{"compound": "Al2Cu4MnSc", "space_group": "P4/mmm, tetragonal", "method": "r2SCAN meta-GGA", "shortest Cu–Al distance [Å]": 2.57, "shortest Mn–Cu distance [Å]": 2.57, "shortest Sc–Cu distance [Å]": 2.67}
{"compound": "Hf2TiCu4Si4", "space_group": "Immm", "method": "r2SCAN meta-GGA", "modulus of elasticity in shear [GPa]": 91.2, "Young's modulus of elasticity [GPa]": 230, "Poisson's ratio σ": 0.26, "density ρ [g cm⁻³]": 8.18, "bulk modulus (K) [GPa]": 160, "universal anisotropy index A^U": 0.27}